First-principles data

When the reaction C4H9S* + H* → BuSH at a full inhibitor layer of butanethiol (bound by BuSH + OH* → C4H9S* + H2O; 3.8 per nm²) on hydroxylated monoclinic HfO2(-111), with 2.3 terminal OH and 2.3 bridging OH per nm² (1.31 nm² cell) is calculated with transition-state theory on optB88-vdW//r2SCAN+rVV10 (remark: r2SCAN+rVV10 missed its lab check on layers' densities and losses), the Arrhenius-form activation energy for release of the gaseous product from the surface at 250 °C is 1.30 eV and the log10 of the desorption rate constant of the gaseous product in s⁻¹ at 250 °C is 5.4.
We ran r2SCAN+rVV10 on the reaction O-H* + AlHMe2 → O-AlMe2* + H2 (AlHMe2 = hydridodimethylaluminium) at a full inhibitor layer of (dimethylamino)trimethylsilane (bound by SiMe3(NMe2) + H* → SiC3H9* + C2H7N; 0.7 per nm²) on methylated amorphous SiO2 with 2.8 Si-CH3/nm² and 1.4 OH/nm² (model of SiOCH) (A = 1.45 nm² per cell) (remark: one patch of a glass that a learned potential made; the slab may have a lower form) and found that its d(H–H) of the reacting atoms at the TS is 1.13 angstrom, its reacting Al-O distance at the transition state is 1.95 angstrom, its reacting O-H distance at the transition state is 1.18 angstrom and its reacting Al-H distance at the transition state is 1.72 angstrom.
When the reaction [C4H9S]* + TiBr4 → Br* + [C4H9S]TiBr3 at a full inhibitor layer of butanethiol (bound by BuSH → C4H9S* + ½ H2; 5.6 per nm²), less one molecule per cell, on bare TiN(100) (1.78 nm² cell, gas at 10 Pa) is calculated with transition-state theory on r2SCAN+rVV10 (remark: not checked against measurements; from a constrained structure, not a true saddle; the reference layer relaxed to a lower form; with estimated vibrations), the log10 of the first-order pre-exponential factor for reaction of the adsorbed species in s⁻¹ at 400 °C is 12.0 and the log10 of the first-order rate constant for reaction of the adsorbed species, in s⁻¹, at 400 °C is -1.6.
When the reaction Mo(cht)(CO)3 → Mo(cht)(CO)2* + CO* (Mo(cht)(CO)3 = tricarbonyl(cycloheptatriene)molybdenum) at a full inhibitor layer of ethanol (bound by EtOH → C2H5O* + ½ H2; 6.7 per nm²) on bare (110) face of tungsten (1.48 nm² supercell, gas pressure 10 Pa) is calculated with transition-state theory on r2SCAN+rVV10 (remark: not checked against measurements; a higher saddle may lie on the way; a spectator ligand has slipped on or left its metal; from a constrained structure, not a true saddle; other bonds change too; the inhibitors move aside, over an unknown barrier; the top is only an upper limit; the top may be a constrained point on the way into the layer; with estimated vibrations), the base-10 logarithm of the per-site net rate in s⁻¹ at 150 °C, assuming no competing reactions is -34.5, the base-10 logarithm of the per-site net rate in s⁻¹ at 250 °C, assuming no competing reactions is -28.9 and the base-10 logarithm of the per-site net rate in s⁻¹ at 350 °C, assuming no competing reactions is -24.9.
We ran r2SCAN+rVV10 on H2 adsorbed on a full inhibitor layer of 1,3-dimethylimidazol-2-ylidene (bound by IMe → C5H7N2* + ½ H2; 3.4 per nm²) on bare (111) face of copper (A = 1.48 nm² per cell) and found that its shortest H–H distance between the molecule and the surface is 2.51 angstrom and its Bader charge of the adsorbate is -0.01 e.
We ran r2SCAN+rVV10 on the reaction HfCl4 → HfCl3* + Cl* at a full inhibitor layer of p-toluidine (bound by toluidine → C7H8N* + ½ H2; 1.9 per nm²) on bare Ru(0001) (1.57 nm² cell) (remark: an unconfirmed saddle; the inhibitors move aside, over an unknown barrier) and found that its reacting Hf-Cl distance at the transition state is 3.22 angstrom, its reacting Hf-Ru distance at the transition state is 2.75 angstrom and its reacting Cl-Ru distance at the transition state is 2.47 angstrom.
When the reaction 2 SiC4H11O3* → Si2C4H13O6* + C4H9* at a full inhibitor layer of butyltrihydroxysilane (bound by Si(nBu)(OH)3 → SiC4H11O3* + ½ H2; 5.2 per nm²) on bare (110) face of molybdenum (A = 1.54 nm² per cell) is calculated with r2SCAN+rVV10 (remark: this method missed its lab check on layers' densities and losses; from a constrained structure, not a true saddle), the energy barrier is 2.59 eV.